DFT results

## gas-phase dissociation SiMe3(NEt2) → SiMe2(NEt2) + CH3
r2SCAN-D4//ωB97X-D3(BJ) results
remark: not checked against measurements
bond strength (BDE, 0 K): 3.52 eV

## RuO₂ + OH dissociation channel of the isolated RuO₂(OH) molecule
ωB97M-V//ωB97X-D3(BJ) results
remark: not checked against measurements
bond strength (BDE, 0 K): 3.01 eV